DFT results

RPBE gives Al diffusion along the Σ7 (111) twist grain boundary in fcc Cu (remark: the same calculation in r2SCAN missed its lab check) a segregation energy from the Cu lattice interior, most stable bulk site as reference (negative = stable segregation) of -0.05 eV.